Calculated properties

compound	space group	theory	mean bond length at the Al site for 2-fold coordination [Å]
intermetallic Sr4Al3Ga3	#38	DFT-r2SCAN	2.556